Computed values

Calculations on the gas-phase dissociation AlCl3(thf) → AlCl2(thf) + Cl (thf: tetrahydrofuran) with r²SCAN-D4//ωB97X-D3(BJ) (remark: not checked against measurements) yield a 0 K bond dissociation energy of 5.28 eV. With ωB97M-V//ωB97X-D3(BJ), we obtain for Br atom loss from gaseous ZnClBr to form ZnCl (remark: not checked against measurements) a 0 K bond dissociation energy of 3.80 eV. With ωB97M-V//ωB97X-D3(BJ), we obtain for Cl atom loss from gaseous CFCl3 to form CFCl2 (remark: not checked against measurements) a 0 K bond dissociation energy of 3.24 eV. Calculations on the gas-phase dissociation TaCl5(NHMe2) → TaCl4(NHMe2) + Cl with B2GP-PLYP-D3(BJ)//ωB97X-D3(BJ) (remark: not checked against measurements) yield a 0 K bond dissociation energy of 3.79 eV. Calculations on BCl2(PH3)(g) dissociating to BCl2(g) and PH3(g) with CCSD(T)//ωB97X-D3(BJ) (remark: not checked against measurements) yield a 0 K bond dissociation energy of 0.80 eV. Calculations on the gas-phase dissociation APTES → Si(OEt)3 + NH2CH2CH2CH2 (parent molecule: (3-aminopropyl)triethoxysilane) with r²SCAN-D4//ωB97X-D3(BJ) (remark: not checked against measurements) yield a 0 K bond dissociation energy of 3.66 eV. Calculations on the gas-phase dissociation Ta(NtBu)Br3 → TaBr3 + NtBu with PBE0-D3(BJ)//ωB97X-D3(BJ) (remark: not checked against measurements; a ground state's spin is unsure) yield a 0 K bond dissociation energy of 6.25 eV. With B2GP-PLYP-D3(BJ)//ωB97X-D3(BJ), we obtain for the gas-phase dissociation Si(NMe2)(OMe)3 → Si(OMe)3 + NMe2 (remark: not checked against measurements) a 0 K bond dissociation energy of 4.36 eV. With r²SCAN-D4//ωB97X-D3(BJ), we obtain for the gas-phase dissociation TeCl(SMe) → Te(SMe) + Cl (remark: not checked against measurements) a 0 K bond dissociation energy of 2.60 eV. With ωB97M-V//ωB97X-D3(BJ), we obtain for the gas-phase dissociation AuCl(PMe3) → AuCl + PMe3 (remark: not checked against measurements) a 0 K bond dissociation energy of 2.98 eV. With r²SCAN-D4//ωB97X-D3(BJ), we obtain for the gas-phase dissociation allyl → CH2CHCH + H (parent molecule: allyl radical) (remark: not checked against measurements) a 0 K bond dissociation energy of 4.48 eV. With r²SCAN-D4//ωB97X-D3(BJ), we obtain for the gas-phase dissociation LuMe3 → LuMe2 + CH3 (remark: not checked against measurements) a 0 K bond dissociation energy of 2.63 eV.